First-principles data

RPBE on r2SCAN+rVV10 geometries gives the short-circuited TaN(111)/Pca2_1-Hf<sub>0.5</sub>Zr<sub>0.5</sub>O<sub>2</sub>(001)/TaN(111) heterostructure with each electrode terminated by its Ta plane (8 cation monolayers, chemically ordered, rocksalt TaN epitaxially strained to the ferroelectric, atomically sharp interfaces, monodomain, P referenced to the Fm-3m fluorite phase) (remark: not checked against measurements; an electrode reconstructed) an electric field across the film thickness (negative when opposing the polarisation) of 3.4 MV/cm.

scalar-relativistic LDA gives the Br + W system (two neutral atoms in free space) (lowest-energy electronic solution found, head-on encounter, energy as E<sub>CM</sub>) (remark: not checked against measurements; lacks spin-orbit coupling, which matters here) a minimum internuclear distance at a collision energy of 1 eV of 1.804 Å, a minimum internuclear distance at a collision energy of 3 eV of 1.742 Å, a minimum internuclear distance at a collision energy of 10 eV of 1.608 Å, a minimum internuclear distance at a collision energy of 30 eV of 1.414 Å and a minimum internuclear distance at a collision energy of 100 eV of 1.157 Å.

HSE06 on r2SCAN geometries predicts that a Zn atom (bonded to 4 O; 3.21 Å from the defect) at interstitial H (charge -1; as a hydroxyl; nearest metals Zn at 2.4 Å, Ga at 2.6 Å, In at 2.6 Å, In at 2.9 Å and Zn at 3.2 Å) in amorphous form of InGaZnO<sub>4</sub> (remark: such values missed their lab check; a learned potential made the glass; it may ionize in a larger cell; metals trap two of the electrons, and in HSE06 such forms are almost never as stable as charge +1; includes a lasting rearrangement of the glass) has a ⁶⁷Zn quadrupolar coupling constant C_Q of 15.0 MHz.

PBEsol on rescaled r2SCAN geometries gives Cl trapped at a vacancy of Al in CuAl2 in I4/mcm (Cl next to 4 Al and 2 Cu, including the vacancy's formation, Cl taken from HCl with release of H2, removed Al referred to the pure element) (remark: not checked against measurements) an E<sub>sol</sub> (no ZPE) of 2.02 eV and an energy of solution corrected for zero-point vibrations using r2SCAN frequencies of 2.01 eV.

BEEF-vdW on rescaled rev-vdW-DF2 geometries predicts that substitutional Pt at the Mo site 1.1 Å below the Si-terminated (112) surface of tetragonal MoSi<sub>2</sub> (remark: the same calculation in rev-vdW-DF2 missed its lab check on pure metals) has a ΔE<sub>sub</sub> (Pt from Pt(s), Mo to Mo(s)) of 0.44 eV and an energy change on moving the impurity to this site from an equivalent site 5.0 Å below the surface of -0.99 eV.

LAK + Boltzmann transport with a constant mean free path gives Heusler LuNi<sub>2</sub>Sn (geometry optimized at the r²SCAN level) (remark: not checked against measurements) an orbital magnetoresistance with the field perpendicular to the current (three-axis average, field × mean free path = 100 T nm) of 1.3 %, an orbital magnetoresistance with the field perpendicular to the current (three-axis average, field × mean free path = 1000 T nm) of 33 %, a longitudinal orbital MR (three-axis average, field × mean free path = 100 T nm) of 0.84 % and a longitudinal orbital MR (three-axis average, field × mean free path = 1000 T nm) of 16 %.

HSE06 hybrid DFT predicts that SrIrIn2 in Cmcm (r2SCAN structure, axes a < c < b) has a mean Fermi velocity v<sub>F</sub> of 7.15 ×10⁵ m/s.

RPBE on rescaled r2SCAN geometries predicts that a freestanding (111) thin film (t = 3.1 nm) of Cu in Fm-3m, No. 225 (slab of 15 atomic layers, ordered H adlayer (9 atoms/nm²) on the top surface, 300 K, transport along [10-1]) (remark: not checked against measurements) has a ballistic Landauer conductance per width of 32.4 G₀/nm, a ballistic electrical conductance divided by cross-section area of 0.789 ×10¹⁵ S/m², a ballistic conductance per area normalized to the bulk value of 0.706, a conductivity ratio σ/σ<sub>bulk</sub> assuming equal, constant relaxation times of 0.532 and a ballistic conductance normalised by that of the bare film for the same transport direction of 0.713.

BEEF-vdW on rescaled rev-vdW-DF2 geometries gives Hf in place of one Si atom 1.9 Å below the Si-terminated NbSi2(10-12) surface (remark: the same calculation in rev-vdW-DF2 missed its lab check on pure metals) a ΔE<sub>sub</sub> (Hf from Hf(s), Si to Si(s)) of 1.59 eV and an energy change on moving the impurity to this site from an equivalent site 4.1 Å below the surface of 0.08 eV.

transition-state theory on HSE06-D3(BJ)//r2SCAN+rVV10 gives the etch step (*O)2SiF2 + HF(g) + H2O(g) → (*O)SiF3 + *OH + H2O(g) (HF breaking the Si-O back bond, with H2O as the proton's relay; once the site has reacted with 1 HF) on OH-covered amorphous SiO<sub>2</sub> (4.1 nm⁻²) (bonded neighbors of one Si in the initial state: F (1.57 Å), F (1.58 Å), O (1.59 Å), O (1.61 Å), lateral cell area 1.45 nm²) (remark: r2SCAN+rVV10 missed its lab check on barriers; one patch of a glass that a learned potential made; one site of one small amorphous model; the products lie above the transition state; the surface is metastable, as it has a lower form) a log10 of the first-order rate constant in s⁻¹ for reaction of the adsorbed reactant at 25 °C of 1.2, a log10 of the first-order rate constant in s⁻¹ for reaction of the adsorbed reactant at 250 °C of 5.4 and a log10 of the first-order rate constant in s⁻¹ for reaction of the adsorbed reactant at 600 °C of 7.5.

HSE06 hybrid DFT predicts that oxygen vacancy with 2 incorporated fluorine atoms near the interface of amorphous Al<sub>2</sub>O<sub>3</sub> on amorphous InGaZn<sub>4</sub>O<sub>7</sub> (distance from interface 1 into the amorphous Al<sub>2</sub>O<sub>3</sub>: 0.2 Å) (remark: one site in one model; the glass itself may hold the carrier; this method missed its lab check) has a thermodynamic charge-state transition energy (+2/0) measured from the valence band top of amorphous InGaZn<sub>4</sub>O<sub>7</sub> of 0.68 eV.

scalar-relativistic LDA gives the Se + Sb system (two neutral atoms in free space) (lowest electronic state found, unrestricted calculation) (remark: unlike r2SCAN's) a net unpaired electron count at an internuclear distance of 0.45 Å of 3, a net unpaired electron count at an internuclear distance of 0.6 Å of 1 and a net unpaired electron count at an internuclear distance of 0.7 Å of 1.

harmonic transition-state theory on RPBE//rev-vdW-DF2 gives the dissociation step H<sub>2</sub>(a) → 2 H(a) over Mo(110) with an adlayer of 12.5 CO per nm² (1.12 nm² surface supercell) a log10 of the rate constant of the forward reaction in s⁻¹ at 200 °C of -2.8, a log10 of the rate constant of the forward reaction in s⁻¹ at 300 °C of -0.7, a log10 of the rate constant of the forward reaction in s⁻¹ at 400 °C of 0.8, a log10 of the backward rate constant in site⁻¹ s⁻¹ at 300 °C and unit coverages of 3.7 and a log10 of the unblocked reaction probability per gas-surface encounter at 300 °C (no blocking by the layer) of -12.6.

r2SCAN + Boltzmann transport (3- and 4-phonon and isotope scattering) gives zinc-blende GeSi (ordered approximant) (remark: not checked against measurements; the real, disordered material conducts heat much less well) a lattice thermal conductivity κ<sub>L</sub> at 200 K of 193 W/(m K), a lattice thermal conductivity κ<sub>L</sub> at 300 K of 128 W/(m K), a lattice thermal conductivity κ<sub>L</sub> at 400 K of 95.1 W/(m K) and a lattice thermal conductivity κ<sub>L</sub> at 600 K of 61.2 W/(m K).

CCSD(T)//ωB97X-D3(BJ) gives the electron-impact fragmentation of CHF<sub>2</sub>CF<sub>2</sub> gas into the positive ion CHF<sub>2</sub>⁺ and the negative ion CF<sub>2</sub>⁻ (parent molecule: 1,1,2,2-tetrafluoroethyl radical) (remark: not checked against measurements) a 0 K thermochemical threshold energy of 10.80 eV.

PBEsol ΔSCF on r2SCAN+rVV10 geometries predicts that a Cl atom (in BCl2; bonded to B, and to Ni of the surface) of reacted BCl3 (split into BCl2 (on Ni and Si) and Cl (on Si)) on clean NiSi(010) surface (indexed in Pnma with b as the shortest axis) (coverage = 0.89/nm2) (remark: its lab check passed, but had no case like this; the thin slab distorts; the surface is metastable, as it has a lower form; other products may be lower) has a BE(Cl 2p3/2) relative to the Fermi edge with single-line experimental calibration of 198.72 eV.